With HISS, we obtain for Rh2CuAl (P4/mmm) an average DOS within approximately ±0.2 eV of the Fermi level of 0.473 states/eV per atom and a mean magnitude of the group velocity on the Fermi surface of 5.383 10⁵ m/s.
With r2SCAN, we obtain for NbCu2 (I4/mmm) an average DOS within approximately ±0.2 eV of the Fermi level of 0.764 states/eV per atom.